Simulation summary

senarmontite (Sb2O3) by r2SCAN -> formation energy -1.41 eV/atom [experiment: formation enthalpy -711.3 kJ/mol (cubic, 298 K)]
Mg2CdZn2S5 in No. 119 by r²SCAN+rVV10 -> volume 21.6 Å³/atom
Co2Al5 in No. 194, helium interstitial by r2SCAN -> binding energy of one added He atom -2.64 eV, volume that one added He atom takes up 6.9 Å³, change of the cell's net moment with one He atom added 0.00 μB
Cu2BeSiTe4 in No. 121 by HSE06 -> calculated band gap 0.87 eV
Cs3(CO3)Cl in Pnma, (001) surface by r²SCAN+rVV10 -> semilocal ionisation energy 3.86 eV, semilocal electron affinity 0.66 eV
Ca3Mg2Ni13 in No. 166 by r2SCAN -> largest atomic moment 0.53 μB, magnetisation 0.21 T, size of the spin polarisation at Fermi level 40 %, lead of parallel spins over the best other order 21 meV per magnetic atom
SrRh2Ga2 (111) surface in No. 70 by r2SCAN -> work function 3.15 eV
Sr4PdZn3 in No. 25 by r2SCAN -> density 4.47 g/cm³, energy above competing phases 0 meV/atom, cohesive energy 2.29 eV/atom, states at Fermi level 0.70 per eV per atom
Al16Si8TeSe7 in I-4 by r²SCANh -> formation energy -0.36 eV/atom
TiIr (111) surface in No. 65 by r2SCAN -> surface energy 2.40 J/m2
ZrPdCu in No. 107 by r2SCAN -> magnetic moment 0.00 μB/atom
ordered CdTe0.875S0.125 in No. 216 by r²SCAN+rVV10 -> bulk modulus 44 GPa